Compound & Symmetry & System & Method & Remark & Result \\
\hline
Nb3W2Mo4 & P-3m1, trigonal & - & PBEsol & - & lowest Γ-point phonon frequency excluding acoustic modes (imaginary reported as negative) 117.8 cm⁻¹; phonon-limited basal-plane resistivity at 300 K 4.832 micro-ohm cm; phonon-limited electrical resistivity ρc at 300 K 5.788 micro-ohm cm; λep 0.237; average distance an electron travels between collisions at 300 K 17.51 nm \\
RbK2ReO4 & I-4, tetragonal & - & PBEsol & - & lowest Γ-point phonon frequency excluding acoustic modes (imaginary reported as negative) 74.28 cm⁻¹; one-third of the trace of the high-frequency dielectric tensor 3.163; static refractive index n(0) averaged over directions 1.779; optical anisotropy Δn (ne − no) -0.061 \\
Mo2PtNi & I4/mmm, tetragonal & - & PBEsol & - & lowest Γ-point phonon frequency excluding acoustic modes (imaginary reported as negative) 138.6 cm⁻¹; phonon-limited basal-plane resistivity at 300 K 19.25 micro-ohm cm; phonon-limited electrical resistivity ρc at 300 K 21.66 micro-ohm cm; λep 0.577; average distance an electron travels between collisions at 300 K 4.746 nm \\
Zr3TiBi2As2 & P3m1 & - & PET-OMat-S (machine-learned potential) & - & lowest Γ-point phonon frequency excluding acoustic modes (imaginary reported as negative) 66.64 cm⁻¹ \\
LiO8 & Cm & at 1.5 GPa & HSE06 & doubtful: it relaxed to a cell whose proportions differ from the given one's by over 8% & lowest Γ-point phonon frequency excluding acoustic modes (imaginary reported as negative) 51.38 cm⁻¹ \\
cubic perovskite CsMgCl3 & Pm-3m & - & PET-MAD-S 1.6 (machine-learned potential) & - & lowest Γ-point phonon frequency excluding acoustic modes (imaginary reported as negative) 90.70 cm⁻¹ \\
SrSn5Te6 & C2/m, monoclinic & - & PET-OMat-S (machine-learned potential) & - & lowest Γ-point phonon frequency excluding acoustic modes (imaginary reported as negative) -34.63 cm⁻¹ \\
In3Al3P5Bi & Cm & - & HSE06 & - & lowest Γ-point phonon frequency excluding acoustic modes (imaginary reported as negative) 41.67 cm⁻¹ \\